With r2SCAN meta-GGA, we obtain for the (110) surface of Hf2AgCu (P4mm) (11.7 Å film) a surface energy of 1.84 J/m².
Calculations on the WRhNi₆(100) surface (I4/mmm) (3.6 Å thick film) with SevenNet-l3i5 (machine-learned potential) yield a surface energy of 1.79 J/m².
With r2SCAN meta-GGA, we obtain for the LaNiAs₂(100) surface (P4/nmm) (5.9 Å thick film) a surface energy of 1.02 J/m².
Calculations on the (100) surface of La3GeS2 (Immm) (8.5 Å film) with HSE06 hybrid DFT (remark: doubtful: it includes the strain energy of another functional's geometry) yield a surface energy of 1.13 J/m².
Calculations on the ZrWCoSi₂(100) surface (I4̄m2) (5.6 Å thick film) with BEEF-vdW (remark: doubtful: it includes the strain energy of another functional's geometry) yield a surface energy of 2.11 J/m².
Calculations on the (100) surface of Rh2Sb (Pnma) (8.5 Å film) with N12 (remark: doubtful: it includes the strain energy of another functional's geometry) yield a surface energy of 1.51 J/m².
Calculations on the (101) surface of Zr2Ir (I4/mcm) (10.6 Å film) with DFT (PBEsol) yield a surface energy of 2.00 J/m².
With HSE06 hybrid DFT, we obtain for the CuBSe₂(010) surface (Pna2₁) (11.0 Å thick film) a surface energy of 0.20 J/m².